r2SCAN gives Cd2GeP4 in Pnma (at T = 300 K) a frequency below which heat is carried in 100 nm grains (50%) of 53 cm-1 and a frequency below which heat is carried in 100 nm grains (90%) of 151 cm-1.
r2SCAN predicts that Ag2AlCr2S6 in C2/m (at 300 K) has a frequency below which heat is carried in 100 nm grains (50%) of 88 cm-1 and a frequency below which heat is carried in 100 nm grains (90%) of 178 cm-1.
r2SCAN+U predicts that CoVO4 in C2/m (at T = 300 K) has a frequency below which heat is carried in 100 nm grains (50%) of 146 cm-1 and a frequency below which heat is carried in 100 nm grains (90%) of 355 cm-1.
r2SCAN+U gives ScIn2VO6 in R3 (at T = 600 K) a frequency below which heat is carried in 100 nm grains (50%) of 82 cm-1 and a frequency below which heat is carried in 100 nm grains (90%) of 237 cm-1.